First-principles data

When tricarbonyl(trimethylenemethane)ruthenium adsorbed on a full inhibitor layer of methanethiol (bound by MeSH → CH3S* + ½ H2; 6.3 per nm²) on clean (0001) surface of ruthenium (at a gas pressure of 10 Pa, in a 1.57 nm² simulation cell) is calculated with transition-state theory on rev-vdW-DF2//r²SCAN+rVV10 (remark: not checked against measurements; with estimated vibrations), the common logarithm of the fraction of sites occupied by the intact molecule at equilibrium at 250 °C, disregarding reactions is -11.7.
We ran transition-state theory on optB88-vdW//r²SCAN+rVV10 on MoF6 adsorbed on a full inhibitor layer of butylphosphonic acid (bound by BuPO3H2 → PC4H10O3* + ½ H2; 5.6 per nm²), less one molecule per cell, on clean TiN(100) (at a gas pressure of 10 Pa, in a 1.78 nm² simulation cell) (remark: not checked against measurements; it binds more strongly between the inhibitors; the adsorbed precursor is ionized, so this holds only at about one per cell; with estimated vibrations) and found that its common logarithm of the fraction of sites occupied by the intact molecule at equilibrium at 400 °C, disregarding reactions is -0.7.